DFT results

We ran DFT-r2SCAN on Pd2BaSb2 (P4/mmm) and found that its wavenumber of the lowest-lying optical phonon at the Brillouin zone centre (negative if imaginary) is 46.60 1/cm.

When Ge3Si5 (Amm2) is calculated with LAK, the calculated E_g (direct) is 1.226 eV.

When Mg3CdZn4O8 (Pm) (+1.2% biaxial strain in the (001) plane) is calculated with DFT-PBE, the calculated E_g is 1.34 eV.

We ran DFT-r2SCAN on Ti2HfPb3O9 (P-3m1) and found that its average volume per atom is 12.9 Å3/atom.